DFT results

v2-sregTM run on Cu₂HgPbS₂Se₂ [Fmm2, orthorhombic] finished: density of electronic states g(E) within roughly 0.2 eV on either side of the Fermi level = 0.273 states/eV per atom